Calculated properties

With r²SCAN+rVV10//rev-vdW-DF2, we obtain for the CHC* adlayer on HfSi(210) (Si termination, b < c < a) (lateral cell area: 1.07 nm²) (remark: not checked against measurements) a mean formation energy per adsorbate (6.5 per nm², against CH4(g) and H2(g)) of 3.49 eV, a mean formation energy per adsorbate (7.5 per nm², against CH4(g) and H2(g)) of 3.55 eV and a mean formation energy per adsorbate (8.4 per nm², against CH4(g) and H2(g)) of 3.79 eV.
With RPBE//rev-vdW-DF2, we obtain for surface-bound N(CH₃)₂ on the mixed Al/Ni-terminated (110) plane of NiAl (lateral cell area: 0.94 nm²) (remark: not checked against measurements; a forced packing, past saturation; may be far too high, as forms that rebuild the surface were set aside) a mean formation energy per adsorbate (8.5 per nm², against CH4(g), NH3(g) and H2(g)) of 5.23 eV.